Computed values

We ran DFT (r2SCAN) on an O atom (bonded to 4 Zn; 3.19 Å from the defect) at interstitial H (charge -1; as a hydroxyl; nearest metals Ga at 2.4 Å, Zn at 2.5 Å, Zn at 2.5 Å, Zn at 2.7 Å and Zn at 2.7 Å) in amorphous gallium zinc oxide with an atomic Ga:Zn ratio of 1:2 (remark: such values missed their lab check; a learned potential made the glass; metals trap two of the electrons, and in HSE06 such forms are almost never as stable as charge +1; includes a lasting rearrangement of the glass) and found that its quadrupole coupling C_Q of ¹⁷O is 3.23 MHz and its field-gradient asymmetry η is 0.62.
When an H atom (neighbours Ga at 1.55 Å (which has 3 O); nearest O at 2.68 and 2.71 Å) at interstitial H (charge -1; as H on metal; nearest metals Ga at 1.6 Å, Ga at 2.5 Å, Zn at 2.7 Å, Ga at 2.8 Å and Zn at 3.0 Å) in amorphous gallium zinc oxide with an atomic Ga:Zn ratio of 1:1 is calculated with LAK on r2SCAN geometries (remark: such values missed their lab check, which had only other elements; a learned potential made the glass; usually not the lowest form at this charge; includes a lasting rearrangement of the glass), the quadrupole coupling C_Q of ²H is 0.081 MHz and the field-gradient asymmetry η is 0.05.
We ran r2SCAN+rVV10 on Li and Ti co-doped wurtzite GaN (2.08% and 4.17% of cation sites, respectively) (fully relaxed Ga45Ti2LiN48 supercell, one special quasi-random structure) and found that its mean bond length of Ti is 1.925 Å and its mean bond length of Li is 2.022 Å.
We ran rev-vdW-DF2 on an ordered monolayer of the carboxylic acid C5H10O2 (R-COOH → RCOO* + ½ H2, R = butyl) on Ru(10-10) (clean surface) (molecular coverage 4.36 nm⁻², 1 per periodic cell) (remark: this kind of calculation missed its lab check) and found that its monolayer thickness (from the uncoated surface's top atom to the molecules', not counting H) is 6.6 Å.